Calculated properties

With hybrid DFT (HSE06), we obtain for V_Si near the interface of HfO₂/SiO₂ on Si(110) (2.7 Å into the Si from interface 4, the lower (110) face of Si against SiO2, at a site bonded to 4 Si) (remark: one site in one model) a net spin moment (charge state +1) of 1 μB, a shortest distance across the vacancy, Si-Si (charge state +1) of 2.69 Å and a largest Hirshfeld spin of one atom, on Si (charge state +1) of 0.51 μB.